Calculated properties

When N replacing Te (NTe) in AgInTeSe (Cc, monoclinic) is calculated with r2SCAN+rVV10 with HSE06 band edges, the transition level above valence band (0/-1) is 0.04 eV and the transition level below conduction band (0/-1) is 0.88 eV.
We ran DFT-HSE06 on interstitial Al (Al_i) in InAl2Sb3 (Cc, monoclinic) (remark: further charges may be stable) and found that its transition level above valence band (+2/+1) is 0.44 eV, its transition level below conduction band (+2/+1) is 1.18 eV, its transition level above valence band (+1/0) is 1.61 eV and its transition level below conduction band (+1/0) is 0.01 eV.
When Al replacing Zr adjacent to N replacing O (AlZr–NO) in baddeleyite (ZrO2) is calculated with DFT-HSE06 (remark: Al_Zr–N_O(+4) has rearranged away from the named sites), the transition level above valence band (+4/+3) is 1.08 eV and the transition level below conduction band (+4/+3) is 4.12 eV.
We ran DD-RSH-CAM on interstitial Ta in wolframite InTaO4 (P2/c) (remark: further charges may be stable) and found that its transition level above valence band (+5/+3) is 3.84 eV, its transition level below conduction band (+5/+3) is 2.67 eV, its transition level above valence band (+3/+2) is 4.74 eV, its transition level below conduction band (+3/+2) is 1.77 eV, its transition level above valence band (+2/+1) is 4.79 eV and its transition level below conduction band (+2/+1) is 1.71 eV.
We ran r2SCAN with HSE06 band edges on a Te vacancy (VTe) in Be5Te3Se2 (I-4m2, tetragonal) (crystallographic site 4f, (x, y, z) = (0, 0.5, 0.64)) and found that its transition level above valence band (-1/-2) is 2.44 eV and its transition level below conduction band (-1/-2) is 0.22 eV.
We ran r2SCAN+rVV10 with HSE06 band edges on Pb vacancy in rock-salt PbSe (Fm-3m) and found that its transition level above valence band (0/-1) is 0.00 eV, its transition level below conduction band (0/-1) is 0.72 eV, its transition level above valence band (-1/-2) is 0.00 eV and its transition level below conduction band (-1/-2) is 0.72 eV.
We ran r2SCAN+rVV10 with HSE06 band edges on Dy on In's site in In2Se3 (Imm2) (remark: 4f levels left out) and found that its transition level above valence band (+1/0) is 0.12 eV and its transition level below conduction band (+1/0) is 1.02 eV.
When Tl replacing Pb (TlPb) in Pb6B10O21 (P-1, triclinic) (site multiplicity 2, Wyckoff letter i, coordinates 0.34, 0.14, 0.7) is calculated with DFT-HSE06, the transition level above valence band (+1/-1) is 1.32 eV and the transition level below conduction band (+1/-1) is 3.04 eV.
We ran DFT-HSE06 on Cl replacing O (ClO) in CsCdP3O9 (Pnma, orthorhombic) (direct coordinates 0.36 0.25 0.57, Wyckoff symbol 4c) and found that its transition level above valence band (+1/-1) is 3.70 eV and its transition level below conduction band (+1/-1) is 2.72 eV.
When Mg replacing La (MgLa) in BaLaAuTeSe2 (Cmcm, orthorhombic) is calculated with r2SCAN+rVV10 with HSE06 band edges, the transition level above valence band (0/-1) is 0.03 eV and the transition level below conduction band (0/-1) is 1.74 eV.
We ran DFT-HSE06 on a Li-on-Nb antisite (LiNb) in ilmenite-type LiNbO3 (R-3, rhombohedral) and found that its transition level above valence band (-1/-4) is 2.34 eV and its transition level below conduction band (-1/-4) is 3.16 eV.
We ran r2SCAN with HSE06 band edges on Li replacing Sr (LiSr) in Sr2CuO2Br (R-3m, rhombohedral) and found that its transition level above valence band (0/-1) is 1.39 eV and its transition level below conduction band (0/-1) is 2.80 eV.
We ran DFT-HSE06 on interstitial H in PtO2 (P63mc) and found that its transition level above valence band (+1/0) is 1.93 eV, its transition level below conduction band (+1/0) is 1.11 eV, its transition level above valence band (0/-1) is 2.94 eV and its transition level below conduction band (0/-1) is 0.10 eV.
When a Bi vacancy (VBi) in BiTa3O9 (P21/m, monoclinic) is calculated with r2SCAN with HSE06 band edges (remark: By its imaginary polar vibration the perfect crystal would distort at 0 K, and these numbers are for the undistorted form), the transition level above valence band (+1/-3) is 0.83 eV and the transition level below conduction band (+1/-3) is 3.42 eV.
When a Lu vacancy (VLu) in LuY3O6 (C2, monoclinic) (site at 0 0.5 0, multiplicity 2, Wyckoff letter a) is calculated with r2SCAN with HSE06 band edges, the transition level above valence band (-2/-3) is 1.93 eV and the transition level below conduction band (-2/-3) is 3.66 eV.
When an O vacancy (VO) in Ca4Ta2O9 (P21/c, monoclinic) (Wyckoff 4e, x = 0.2, y = 0.7, z = 0.63) is calculated with DFT-HSE06, the transition level above valence band (+2/+1) is 3.87 eV, the transition level below conduction band (+2/+1) is 1.71 eV, the transition level above valence band (+1/0) is 4.50 eV, the transition level below conduction band (+1/0) is 1.08 eV, the transition level above valence band (0/-1) is 5.30 eV and the transition level below conduction band (0/-1) is 0.28 eV.
We ran DFT-HSE06 on In on Sn's site in SnGeS3 (P21/c) (remark: further charges may be stable) and found that its transition level above valence band (+1/-1) is 0.92 eV and its transition level below conduction band (+1/-1) is 1.25 eV.
We ran PBE0 on F on O's site next to N on O's site in HfSiO4 (I41/amd) (remark: F_O–N_O(+5) may not be converged; the host may rearrange around F_O–N_O(+5)) and found that its transition level above valence band (+5/+3) is 0.86 eV.
We ran r2SCAN with HSE06 band edges on S on F's site in Ba2Y(CO3)2F3 (Pbcn) (site 8d at 0.09 0.15 0.58) (remark: further charges may be stable) and found that its transition level above valence band (+3/+1) is 0.96 eV, its transition level below conduction band (+3/+1) is 6.40 eV, its transition level above valence band (+1/0) is 2.42 eV, its transition level below conduction band (+1/0) is 4.95 eV, its transition level above valence band (0/-1) is 2.73 eV and its transition level below conduction band (0/-1) is 4.63 eV.
When substitutional N adjacent to substitutional S (NC–SC) in C (Fd-3m, cubic) is calculated with DFT-r2SCAN (remark: N_C–S_C(-1) has rearranged away from the named sites; N_C–S_C(-2) has rearranged away from the named sites; at or just beyond a band edge in HSE06), the transition level above valence band (-1/-2) is 4.64 eV.
When Ho replacing Mg (HoMg) in hexagonal RbMgF3 (P63/mmc, hexagonal) (site at 0 0 0, multiplicity 2, Wyckoff letter a) is calculated with r2SCAN with HSE06 band edges (remark: 4f levels left out), the transition level above valence band (+1/0) is 8.36 eV and the transition level below conduction band (+1/0) is 0.94 eV.
We ran DFT-r2SCAN on Mg on Si's site next to interstitial K in α-quartz SiO2 (P3221) (remark: the host may rearrange around Mg_Si–K_i(+1); Mg_Si–K_i(+1) may not be converged) and found that its transition level above valence band (+1/0) is 1.02 eV.
When an O vacancy (VO) in Mg2(SeO3)F2 (Pnma, orthorhombic) (direct coordinates 0.16 0.25 0.1, Wyckoff symbol 4c) is calculated with DD-RSH-CAM, the transition level above valence band (+2/+1) is 3.02 eV, the transition level below conduction band (+2/+1) is 6.10 eV, the transition level above valence band (+1/0) is 4.04 eV and the transition level below conduction band (+1/0) is 5.09 eV.
We ran r2SCAN+rVV10 with HSE06 band edges on Tb replacing Ba (TbBa) in Ba2ZnBi2 (Ibam, orthorhombic) (remark: 4f levels left out) and found that its transition level above valence band (+1/0) is 0.53 eV and its transition level below conduction band (+1/0) is 0.02 eV.